Simulation summary

Task: estimate the r²SCAN result for diffusive transport of palladium along the Cu(111)/TiN(111) coincidence interface (TiN terminated by Ti) (surface cell ratio 4:3, misorientation 30°, ε1 = -2.4% and ε2 = -2.4% in TiN) (remark: this method missed its lab check; an idealized interface; may depend on the cell's width).
Answer: energy difference between the Pd interstitial or interstitialcy and the most stable state of Pd there 3.28 eV